Calculated properties

formula; space group; system; theory; remark; result
HZO; #7; hafnium vacancy defect, polar orthorhombic phase, Hf and Zr in alternate (001) planes, charge -1, spin 1/2, about C1 symmetry, nucleus: Zr with 7 O at 2.05 to 2.33 Å, 4.18 Å from the atom with the most spin; HSE; "the state is in doubt; the isotropic part is numerically unsure by about 3 MHz; the isotropic part lacks core polarization"; "principal ⁹¹Zr hyperfine value (smallest in size) -0.51 MHz; principal ⁹¹Zr hyperfine value (middle in size) -0.67 MHz; principal ⁹¹Zr hyperfine value (largest in size) -1.09 MHz"
wet-etch step in which aqueous F⁻ breaks the Hf-O bond of the HfO2 cluster model Hf(OH)3-OHf(OH)3; -; 3 additional explicit H₂O, etchant at 1 mol L⁻¹, path starting with binding of the new group at the metal center; ωB97M-V/SMD//B3LYP-D4; "this method missed its lab check; the metal has fewer neighbors than in many solids, so may react far more easily than its film; the metal may hold too few waters; ωB97M-V's barriers on metals are below measured ones; forms with a further bridge, which can be much lower, were left out"; "gas-phase electronic part of the Gibbs energy barrier at 25 °C 48.7 kJ/mol; continuum solvation part of the Gibbs energy barrier at 25 °C 4.1 kJ/mol; zero-point part of the Gibbs energy barrier at 25 °C -1.9 kJ/mol; thermal enthalpy part of the Gibbs energy barrier at 25 °C -3.2 kJ/mol; entropic (-TΔS) part of the Gibbs energy barrier at 25 °C 5.5 kJ/mol"
[BF2(OH)(H2O)] in aqueous solution; -; tetrahedral, S = 0; ωB97M-V/SMD//B3LYP-D4 with no outer waters; -; "HOMO energy -11.674 eV; LUMO energy (may be a diffuse state) 0.617 eV; continuum solvation energy -93.3 kJ/mol; dipole moment 7.17 D"
C11b MoSi2 with Cl substituted on Si sites at the (112)[1-10] symmetric tilt grain boundary; -; segregation site: most compressed Si, boundary area per solute atom = 0.82 nm²; r²SCAN; not checked against measurements; segregation energy from a substitutional site in bulk MoSi2 (negative if bound) 0.09 eV
Ca3Au; #62; structure optimized with r2SCAN, axes chosen so that b > a > c; HSE06 + Boltzmann transport with a constant relaxation time; "the same calculation in r2SCAN missed its lab check on Hall coefficients for a constant mean free path; a component's sign depends on the scattering that is assumed"; "ordinary weak-field Hall coefficient at 295 K (negative if electron-like) (field along a) 2.72 ×10⁻¹⁰ m³/C; ordinary weak-field Hall coefficient at 295 K (negative if electron-like) (field along b) 3.97 ×10⁻¹⁰ m³/C; ordinary weak-field Hall coefficient at 295 K (negative if electron-like) (field along c) 3.71 ×10⁻¹⁰ m³/C; ordinary weak-field Hall coefficient at 295 K (negative if electron-like) (averaged over directions) 3.46 ×10⁻¹⁰ m³/C"
second transition state in the aqueous cleavage of the Si-O bond of Si(OPO(OH)2)(OSiH3)2-OSiH3 (a cluster model of SiO2) by HF2⁻; -; "3 further explicit waters, etchant at 1 mol/L, associative path; at this point: 2 H transfers"; ωB97M-V/SMD//B3LYP-D4; -; "Si-O Wiberg bond order (bond to the leaving group) 0.42; intrinsic atomic orbital charge on the central Si 1.91 e; intrinsic atomic orbital charge on the leaving O -0.89 e"
pristine Cu(100); -; full inhibitor layer of aniline (bound by aniline → C6H6N* + ½ H2), 1.01 nm² slab cell, inhibitor loading 3.9 molecules/nm²; rev-vdW-DF2//r2SCAN+rVV10; r2SCAN+rVV10 missed its lab check on layers' densities and losses; "mean reaction energy per molecule -0.51 eV; reaction energy of putting back the most weakly held molecule -0.56 eV"
chlorinated m-HfO2(-111) with 9.2 Cl/nm²; -; reaction Hf(acac)* + 3 Cl* → Hf vacancy + HfCl3(acac)(g) at a top Hf atom (originally bonded to 4 O and 3 Cl), surface area of 1.31 nm² per cell; r2SCAN+rVV10; "not checked against measurements; includes the strain of a crowded layer; may include a rearrangement of the surface"; desorption energy of the etch product 2.16 eV
wz-AlN:Mg,Si with 8.33% Mg and 8.33% Si as percentages of all cation sites; -; (0001) epitaxial film, +3% biaxial strain, alloy modeled by one Al40Mg4Si4N48 SQS; r2SCAN+rVV10; -; "effective coordination number of Al 3.9; mean bond length of Al 1.912 Å; effective coordination number of Mg 4.0; mean bond length of Mg 2.061 Å; effective coordination number of Si 3.9; mean bond length of Si 1.799 Å"
Si28B24N54C8H10 model of amorphous SiBCN with 8 at.% hydrogen; -; reaction Si-N + H2 → Si-H + H-N of one molecule with one Si-N bond, at one 1.9 Å bond picked for a low product, with the attacked Si bonded to 3 N and 1 C, and the leaving N to 1 B and 2 Si at angles of 103° and 154° to the bond; transition-state theory on r2SCAN+rVV10; "not checked against measurements; the glass is a bond-switching model; other bonds change too; rough, as the saddle's unstable mode wasn't resolved; no tunnelling or back reaction"; "log10 of the prefactor in s⁻¹ (including the zero-point term, 25 °C) 13.5; log10 of the prefactor in s⁻¹ (including the zero-point term, 400 °C) 13.3; log10 of the prefactor in s⁻¹ (including the zero-point term, 900 °C) 13.2"
LaF3(0001); -; reaction La* + 3 F* + Hacac(g) → La vacancy + LaF2(acac)(g) + HF(g) at a top La atom (originally bonded to 9 F), 1.33 nm² cell; HSE06-D3(BJ)//r2SCAN+rVV10; r2SCAN+rVV10 missed its lab check on which materials etch; overall reaction energy per atom removed 5.38 eV
gas-phase reaction Sn(GeH3)Cl3 → SnCl3 + GeH3; -; -; r2SCAN-D4//PBE0-D3(BJ); -; bond dissociation enthalpy at 298 K 238.8 kJ/mol
boron oxide-I; -; -; rev-vdW-DF2; has imaginary modes; "highest phonon frequency, without LO-TO splitting 1466 cm-1; zero-point energy 0.129 eV/atom; vibrational entropy at 298 K per mole of formula units 56.8 J/(mol K)"
diamond cubic Si; Fd-3m; vacancy of Si next to interstitial F, net spin 1 μB at charge 0 and 2 μB at charge -1; HSE; the spin is unsure; "mass-weighted displacement ΔQ between the charge states (0/-1) 4.18 amu^½ Å; largest displacement of an atom between the charge states (0/-1) 0.34 Å"
clean TiN(100); -; O atom (bonded to C, and to Ti of the surface) of intact adsorbed CF3COOH, adsorbate coverage of 0.86 per nm²; r2SCAN on r2SCAN+rVV10 geometries; at best metastable, as a reacted form is lower; "Bader charge of O (ground state) -1.23 e; Bader charge of O (with the core hole, counting its charge) -0.74 e; adsorbate's gain of Bader electrons with the core hole (which overstates the charge transfer) 0.53"
gas-phase ion-pair formation e⁻ + HfEt(NMe2) → HfEt⁺ (rearranged) + NMe2⁻ + e⁻; -; -; B2GP-PLYP-D3(BJ)//ωB97X-D3(BJ); "not checked against measurements; the spin-orbit correction may lower a closed shell slightly too much"; thermochemical threshold energy at 0 K 9.92 eV
gas-phase reaction AlCl2(NC4H8) → AlCl2 + NC4H8; -; NC4H8: pyrrolidino; ωB97M-V//PBE0-D3(BJ); not checked against measurements; "bond dissociation enthalpy at 298 K 388.6 kJ/mol; Gibbs energy of reaction at 298 K and 1 bar 334 kJ/mol; Gibbs energy of reaction at 500 K and 1 bar 295 kJ/mol; Gibbs energy of reaction at 700 K and 1 bar 255 kJ/mol"
wurtzite AlN with Ga on 16.7% of the cation sites; -; stress-free, one quasi-random Al40Ga8N48 cell, lowest unconstrained path found for polarization reversal in 48 formula units; r2SCAN+rVV10; not checked against measurements; switching barrier 97.4 meV per formula unit
(0001) surface of β-Si3N4 with 6.0 OH and 6.0 NH groups per square nanometre; -; reaction N-H* + Hf(OiPr)4 → N-Hf(OiPr)3* + iPrOH (Hf(OiPr)4 = tetraisopropoxohafnium), A = 1.50 nm² per cell; r2SCAN+rVV10; "this method missed its lab check on barriers; a lower path may exist; the slab has a lower form"; "activation barrier (from the adsorbed state) 1.19 eV; transition-state energy (relative to the separated reactants) -0.53 eV"
out-diffusion of carbon at the (110) face of niobium; -; 1.6 C/nm², most stable site at 2.15–4.3 Å depth → most stable site at depth ≤ 2.15 Å; r2SCAN+rVV10 + harmonic transition-state theory on rescaled rev-vdW-DF2 geometries and vibrations; -; "log10 of the rate constant in s⁻¹ (200 °C) -5.9; log10 of the rate constant in s⁻¹ (300 °C) -2.6; log10 of the rate constant in s⁻¹ (400 °C) -0.2"
InGaZnO4 (amorphous, low density, 5.24 g/cm³); -; "In atom (bonded to 5 O; 3.99 Å from the defect) at interstitial H (charge -1; as a hydroxyl; nearest metals Zn at 2.7 Å, In at 2.8 Å, Ga at 2.8 Å, In at 3.0 Å and Zn at 3.1 Å)"; LAK on r2SCAN geometries; "such values missed their lab check, which had only other elements; a learned potential made the glass; metals trap two of the electrons, and in HSE06 such forms are almost never as stable as charge +1; includes a lasting rearrangement of the glass; the sign means little, as η is near 1"; quadrupole coupling C_Q of ¹¹⁵In -184 MHz
clean Si(001)-(2×1) surface; -; reaction SiH3CH3(g) → SiH2CH3* + H* (dissociative adsorption) at neighbouring atoms of two dimers in one row (bare Ge and bare Ge), A = 2.36 nm² per surface cell; transition-state theory on HSE06-D3(BJ)//r2SCAN+rVV10; "r2SCAN+rVV10 missed its lab check on barriers; a state with two lone dangling bonds may have a lower, spin-polarized form"; "log10 of the rate of crossing the barrier in s⁻¹ (from the gas at 1 Torr, per free site, 400 °C) 1.2; log10 of the rate of crossing the barrier in s⁻¹ (from the gas at 1 Torr, per free site, 600 °C) 1.4; log10 of the rate of crossing the barrier in s⁻¹ (from the gas at 1 Torr, per free site, 800 °C) 1.6; log10 of the rate of crossing the barrier in s⁻¹ (from the gas at 1 Torr, per free site, 1000 °C) 1.8; log10 of the rate constant of crossing the barrier in s⁻¹ (from the adsorbed state, 400 °C) 7.3; log10 of the rate constant of crossing the barrier in s⁻¹ (from the adsorbed state, 600 °C) 8.4"
pristine W(110); -; "reaction [C2H3O2]* + AlMe2(OiPr) → Me* + [C2H3O2]AlMe(OiPr)* (AlMe2(OiPr) = isopropoxodimethylaluminium) at a full inhibitor layer of acetic acid (bound by AcOH → C2H3O2* + ½ H2; 7.4 per nm²), supercell area 1.48 nm², p_gas = 10 Pa"; transition-state theory on r2SCAN+rVV10; "not checked against measurements; a higher saddle may lie on the way; from a constrained structure, not a true saddle; with estimated vibrations"; "Arrhenius activation energy of the reaction from the adsorbed state (250 °C) 1.94 eV; log10 of the prefactor of the reaction from the adsorbed state in s⁻¹ (250 °C) 13.1; log10 of the rate constant of the reaction from the adsorbed state in s⁻¹ (250 °C) -5.6; log10 of the reverse rate constant in s⁻¹ (250 °C) 11.2; log10 of the forward rate per site in s⁻¹, ignoring the reverse reaction (250 °C) -6.7"
Li_ad on free-standing ML 2H-MoS2; -; -; HSE; "depends on the cell's size; not checked against measurements"; formation energy when neutral (from bcc Li) -0.19 eV
wurtzite-type ZnO with strontium substituted on 4.17% of the cation sites; -; zero stress, one Zn46Sr2O48 SQS supercell, best unconstrained minimum-energy path found for switching 48 f.u.; r²SCAN; not checked against measurements; switching barrier 54.3 meV per formula unit
gaseous Ir(hfac)(cod)⁻; -; doublet, anion of: (1,5-cyclooctadiene)(hexafluoroacetylacetonato)iridium; ωB97X-D3(BJ); -; "Hirshfeld charge on the Ir atom 0.29 e; Hirshfeld charge on the hexafluoroacetylacetonato ligand -0.97 e; Hirshfeld charge on the 1,5-cyclooctadiene ligand -0.32 e; Hirshfeld spin population on the Ir atom 0.00; Hirshfeld spin population on the hexafluoroacetylacetonato ligand 0.98; Hirshfeld spin population on the 1,5-cyclooctadiene ligand 0.01"
Be-doped rock-salt MgO (4 Be replacing Mg in 16 formula units); -; single quasirandom supercell, lattice fixed at its zero-stress parameters, P1 symmetry, a ≤ b ≤ c in pseudocubic notation, single-domain state at 0 K; LDA; "not checked against measurements; r2SCAN+rVV10 misses the rise in permittivity seen in real (Be,Mg)O films"; "permittivity between fields of ±1 MV/cm (along c) 10.0; polarization induced by 1 MV/cm (along c) 0.80 μC/cm²; energy density stored at 1 MV/cm (along c) 0.40 J/cm³"
hafnium silicate; #141; copper substituting for hafnium, minimum-energy configuration at every charge state; r²SCAN; not checked against measurements; "relaxation volume (charge -3, Fermi level at the valence band top) 9.3 Å³; relaxation volume (charge -3, Fermi level at the conduction band bottom) -2.7 Å³; slope of the formation energy with tensile biaxial strain in the (001) plane (charge -3, Fermi level at the valence band top) -112 meV/%; slope of the formation energy with tensile strain under uniaxial stress along [100] (charge -3, Fermi level at the valence band top) -53 meV/%"
bare Ru(0001) surface; -; "surface Ru atom (bonded to 9 Ru, and to In of the adsorbate; level with the adsorbate-free surface's top heavy atom; one of 3 alike) beside the adsorbed product of the step InMe3 → InMe2* + Me*, adsorbate coverage of 0.99 per nm²"; r2SCAN+rVV10; the product may have lower forms; "shortest bond length Ru-Ru 2.58 Å; longest bond length Ru-Ru 2.73 Å; bond length Ru-In (to the adsorbate) 2.78 Å"
vanadium disilicide; #180; Si-rich by 0.2 at.%; PBEsol + transition-state theory with r2SCAN vibrations; "the same calculation in r2SCAN missed its lab check on diffusion in compounds; leaves out a mechanism that could be faster; a lower path may exist"; "Arrhenius activation energy at 300 °C of the net-transport (not tracer) diffusivity of Si (in the basal plane) 3.83 eV; log10 of the net-transport (not tracer) diffusivity of Si in cm²/s at 100 °C (in the basal plane) -51.4; log10 of the net-transport (not tracer) diffusivity of Si in cm²/s at 300 °C (in the basal plane) -33.4; log10 of the net-transport (not tracer) diffusivity of Si in cm²/s at 400 °C (in the basal plane) -28.3"
rhodium aluminide; #221; chlorine interstitial; PBEsol + defect scattering theory; not checked against measurements; residual resistivity in the dilute limit 20.4 μΩ cm per at.%
wurtzite AlN; P63mc; N on Al's site, charge 0, atom: N with 3 N at 1.54 to 1.57 Å, part of the defect; HSE06 ΔSCF on r2SCAN geometries; such values missed their lab check; core-level N 1s binding-energy shift (relative to the perfect crystal) 4.67 eV